We ran SevenNet-0 (machine-learned potential) on Sc3SeS (space group No. 10) and found that its shear modulus (Hill average) is 16.68 GPa, its Young's modulus (Hill average) is 45.17 GPa, its Poisson's ratio (Hill average) is 0.354, its longitudinal speed of sound in a polycrystal is 4.343 km/s, its transverse speed of sound in a polycrystal is 2.062 km/s and its elastic Debye temperature is 251.0 K.

When Hf2ZrIr6Pt3 (space group No. 12) (-1.5% (001) biaxial strain) is calculated with DFT-PBEsol, the volume is 15.0 Å³/atom.

When Fr2PIBr4 (space group No. 107) is calculated with DFT-r2SCAN, the hole mass (harmonic mean over directions) is 2.614 m_e, the highest zone-centre vibration of the computed cell is 328.7 cm⁻¹ and the energy of mixing from Fr2PBr5 and Fr2PI5 in the I4mm structure is 6.691 meV/atom.

When Mg3AgZn2 (space group No. 123) is calculated with DFT-HSE06, the calculated band gap is 0.00 eV.

When LuInSi2O7 (space group No. 5) is calculated with DFT (LDA), the hole mass (harmonic mean over directions) is 2.805 m_e.

We ran DFT-PBEsol on HfTaO4 (space group No. 109) and found that its density of states within about 0.4 eV of the Fermi level is 0.462 states/eV per atom.

We ran PBEsol+SOC on Fe4SbAs (space group Imma) and found that its magnetic moment is 1.60 μB/atom.

We ran PET-OMat-S (machine-learned potential) on Ta2WVC2 (space group No. 6) and found that its bulk modulus is 246 GPa.